Computed values

## Tb4CdO4Cl6 in P-3m1, temperature: 300, mass of: Cd, mass: 24.3
Boltzmann equation in r2SCAN+rVV10, with Cd's mass set to 24.3 results
share of the lattice thermal conductivity that is tunnelling between modes at 300 K by the Boltzmann equation in r2SCAN, with one element's mass changed: 1 %
share of the heat-carrying phonons' scattering that is by four-phonon collisions at 300 K by the Boltzmann equation in r2SCAN, with one element's mass changed: 6 %
free path beyond which half of the heat is carried at 300 K by the Boltzmann equation in r2SCAN, with one element's mass changed: 36.7 nm

## MgS in F-43m, temperature: 300, mass of: S, mass: 79.0
Boltzmann equation in r2SCAN+rVV10, with S's mass set to 79 results
share of the lattice thermal conductivity that is tunnelling between modes at 300 K by the Boltzmann equation in r2SCAN, with one element's mass changed: 0.0 %
share of the heat-carrying phonons' scattering that is by four-phonon collisions at 300 K by the Boltzmann equation in r2SCAN, with one element's mass changed: 15 %
free path beyond which half of the heat is carried at 300 K by the Boltzmann equation in r2SCAN, with one element's mass changed: 89.4 nm

## CsAgCdSe2 in P21/c, temperature: 300, mass of: Se, mass: 127.6
Boltzmann equation in r2SCAN+rVV10, with Se's mass set to 127.6 results
share of the lattice thermal conductivity that is tunnelling between modes at 300 K by the Boltzmann equation in r2SCAN, with one element's mass changed: 31 %
share of the heat-carrying phonons' scattering that is by four-phonon collisions at 300 K by the Boltzmann equation in r2SCAN, with one element's mass changed: 14 %
free path beyond which half of the heat is carried at 300 K by the Boltzmann equation in r2SCAN, with one element's mass changed: 19.3 nm
lattice thermal conductivity along a at 300 K by the Boltzmann equation in r2SCAN, with one element's mass changed: 0.57 W/(m K)
lattice thermal conductivity along b at 300 K by the Boltzmann equation in r2SCAN, with one element's mass changed: 0.52 W/(m K)
lattice thermal conductivity along c at 300 K by the Boltzmann equation in r2SCAN, with one element's mass changed: 0.48 W/(m K)